DFT results

compound	symmetry	case	theory	remark	result
Zn4La2MgSi3	C222, #21	Li on the Zn site (site 1 of 3), 1-in-12 replacement	PET-OMAD-S (machine-learned potential)	-	substitution energy -0.48 eV
Nb3Au	Pm-3n	V substituting for Nb, 16.7% V	r2SCAN meta-GGA	-	lattice constant a 5.173 Å; mean distance from the doped site to its 14 nearest neighbours 3.001 Å; change in volume per atom -2.504 %
Ni2Y2Se	R-3m, #166	-	r2SCAN+rVV10	-	net magnetic moment 0.11 μB/atom
Sn2AuCu2Ag	Cmcm, #63	-	GGA-PBEsol	-	bulk modulus 100 GPa
Mo6NbTaTi	Fmm2, #42	Hf on the Nb site, 1-in-4 replacement	N12	-	density of states within about 0.4 eV of the Fermi level 0.771 states/eV per atom
orthorhombic platinum monosilicide	Pnma, #62	-	HSE12s	-	density of states within about 0.4 eV of the Fermi level 0.194 states/eV per atom
AlHf3N	Cmcm, #63	Ru on the Hf site (15-fold site), 1-in-18 replacement	r2SCAN meta-GGA	-	substitution energy 1.55 eV
CoNi2Au6Ga6	R3	-	HISS	doubtful: it includes the strain energy of another functional's geometry	energy of mixing from CoAu2Ga2 and NiAu2Ga2 in the P3m1 structure 120.8 meV/atom
Ba5Nb4O15	P-3m1	Sc substituting for Nb (3-fold site), 1 in 4	SCAN+rVV10	-	net spin moment of the cell 2.003 μB; largest spin moment on one atom 0.559 μB
antifluorite Mg2Ge	Fm-3m	Cl substituting for Ge, 1 in 16	r2SCAN meta-GGA	-	substitution energy 0.81 eV
BeCdHgS3	P3m1	neutral S vacancy (next to 3 Cd and 1 Hg), 24-atom cell, from the pure elements	GGA-PBEsol	-	formation energy 1.58 eV
beryllium dihydride (BeH2)	I-42d, #122	(110) facet, film 8.3 angstroms in thickness	GGA-PBEsol	-	computed band gap 3.52 eV